Simulation summary

DFT (LDA) predicts that a neutral selenium vacancy defect (v_Se) (next to 2 Bi and 1 Sc) in a sheet of ScBiSSeTe (20-atom cell) (remark: doubtful) has an ionization energy of 5.26 eV.
SevenNet-l3i5 (machine-learned potential) predicts that NiAs-type nickel monosulfide (11-20) (3.4 Å film) has a surface energy of -0.05 J/m2.
HSE03 predicts that N substituting for O (site 2 of 2) in Sc2ZnSnO6 (R3) (16.7% N) has a calculated gap between filled and empty levels of 1.893 eV, a net spin moment of the cell of 1 μB and a largest spin moment on one atom of 0.560 μB.
r2SCAN+D3(BJ) predicts that D023 zirconium trialuminide (100) (I4/mmm, no. 139) (10.0 Å film) has a surface energy of 2.08 J/m2.
PBE+D3(BJ) predicts that gallium(III) phosphide (110) (5.8 Å film) has an electron affinity of 5.02 eV. Experimentally, it has an electron affinity of 3.45 eV (single crystal, (110) face, cleaved surface, approximate preliminary value, photoemission).
r2SCAN+rVV10 predicts that the (100) surface of CaPd2As2 (I4/mmm) (8.6 Å film) (remark: doubtful) has a density of states within about 0.2 eV of the Fermi level of 0.410 states/eV per atom.
DFT (LDA) gives B2 CoFe (110) (Pm-3m, no. 221) (15.8 Å film) a work function of 4.96 eV.
DFT-PBEsol predicts that a (001) slab of orthorhombic MgNb2O5 (magnesium niobium oxide) (Cmcm, no. 63) (4.9 Å film) has an ionization energy of 5.12 eV.
DFT-r2SCAN gives tetragonal Pb4TeSSe2 (I4/mmm, no. 139) a mean electron effective mass of 0.15 m_e.
DFT-PBEsol predicts that a (100) slab of orthorhombic TiNiSi2 (titanium nickel silicide) (Pmn21, no. 31) (3.8 Å film) has a surface energy of 1.69 J/m2.
DFT-PBE gives Si substituting for As in InAlAsBi (R3m) (1 in 7) a substitution energy of 1.31 eV.
DFT-r2SCAN gives a (11-20) slab of rhombohedral InGa2AlSb4 (indium gallium aluminum antimonide) (R3m, no. 160) (4.4 Å film) a surface energy of 0.43 J/m2.
r2SCAN+D3(BJ) gives a nanosheet of Janus SnSSe (P3m1, no. 156) (5 layers) (remark: doubtful) an ionization energy of 6.68 eV.
PET-OMAD-S (machine-learned potential) gives rhombohedral TaNbC2 (tantalum niobium carbide) (R-3m, no. 166) a volume of 11.0 Å³/atom.
r2SCAN+D4 predicts that wurtzite magnesia (11-20) (9.9 Å film) has an ionization energy of 5.86 eV. As measured, MgO (Fm-3m) has an ionisation energy of 6.7 eV (MIES).
DFT-PBE gives a neutral cobalt vacancy defect (v_Co) in half-Heusler titanium cobalt antimonide (24-atom cell) (remark: doubtful: the moment doesn't fit the electron count, so bands are partly filled on this k-mesh) a net spin moment of the cell of 0.755 μB and a largest spin moment on one atom of 0.124 μB.
PBE0@PBE predicts that tetragonal ZrHfO4 (zirconium hafnium oxide) (P-4m2, no. 115) has a calculated widest gap near the Fermi level of 6.993 eV and a calculated gap between filled and empty levels of 6.993 eV.
DFT-PBE gives 4H-elemental silver (0001) (P63/mmc, no. 194) (4.8 Å film) a surface energy of 0.73 J/m2. As measured, Ag (Fm-3m) has a mean surface energy of 1.14 J/m² (crystal-vapour).
DFT-r2SCAN gives a nanosheet of Hf3SnS6Se2 a mean distance to the nearest neighbour of 2.549 Å, a height between the outermost atoms of 3.289 Å, a lattice constant a of 7.395 Å, a lattice constant b of 25.50 Å, a mean distance from Sn to its 6 nearest neighbours of 2.609 Å and a mean distance from Hf to its 6 nearest neighbours of 2.581 Å.
revTPSS gives a neutral Nb vacancy in B-Nb2O5 (C2/c) (28-atom cell) a net spin moment of the cell of 5 μB and a largest spin moment on one atom of 1.243 μB.
PBE+D3 gives a (010) slab of orthorhombic MgZnO2 (magnesium zinc oxide) (Cmmm, no. 65) (7.9 Å film) a surface energy of 3.47 J/m2.
DFT-PBE predicts that boron replacing silicon (B_Si) (next to 1 Si and 3 Sn) in trigonal SnSi2 (tin silicide) (P-3m1, no. 164) (1 in 16) (remark: doubtful) has a substitution energy of 0.63 eV.
DFT-PBEsol predicts that a neutral F vacancy (next to 2 Mn and 1 Ni) in MnNiF4 (Cmmm) (24-atom cell) has a net spin moment of the cell of 13 μB and a largest spin moment on one atom of 4.357 μB.
SevenNet-l3i5 (machine-learned potential) gives monoclinic BaSnO2 (barium tin oxide) (P21/c, no. 14) a bulk modulus of 43 GPa.
revPBE predicts that a neutral Te-on-Sn antisite (3-fold site) in Sn2GeSTe2 (P3m1) (24-atom cell, from the pure elements) (remark: doubtful: it includes the strain energy of another functional's geometry) has a formation energy of 1.83 eV.
r2SCAN+rVV10 predicts that trigonal HgZnSSe (P3m1, no. 156) has an elastic constant C44 of 15.75 GPa, a Poisson's ratio (Hill average) of 0.362, a longitudinal speed of sound in a polycrystal of 3.711 km/s, a transverse speed of sound in a polycrystal of 1.728 km/s and an elastic Debye temperature of 201.0 K.
PBE+D3(BJ) gives a sheet of tolbachite (CuCl2) (C2/m) (3 layers) a cleavage energy of 0.23 J/m2.
DFT-PBEsol predicts that B3 titanium monocarbide (110) (5.0 Å film) has a mean distance to the nearest neighbour of 1.974 Å, a distance between the film's outermost nuclei of 3.192 Å and a shortest distance between two atoms of 1.966 Å.
MACE-MPA-0 (machine-learned potential) predicts that monoclinic In3GaPAs2Sb (Pm, no. 6) has a shear modulus (Hill average) of 22.49 GPa, a Young's modulus (Hill average) of 59.09 GPa, a highest zone-centre vibration of the computed cell of 298.4 cm⁻¹, an energy of mixing from Ga4PAs2Sb and In4PAs2Sb in the Pm structure of -6.636 meV/atom, a Poisson's ratio (Hill average) of 0.314 and a Vickers hardness (empirical estimate) of 3.396 GPa.
HSE06@PBE predicts that a nanosheet of 3R-zirconium dichloride (1 layer) has an electron affinity of 2.58 eV.
HSE06@PBE gives alpha-cristobalite silicon dioxide (001) (P41212, no. 92) (5.3 Å film) an ionization energy of 9.15 eV. When SiO2 (amorphous) is measured, the ionisation energy is 9.4 eV.
LAK predicts that neutral interstitial hydrogen (H_i) in orthorhombic MgZnF4 (magnesium zinc fluoride) (Cmmm, no. 65) (under -2% of biaxial strain in the (001) plane ({001} on the underlying tetragonal axes), 24-atom cell) has a net spin moment of the cell of 1 μB and a largest spin moment on one atom of 0.368 μB.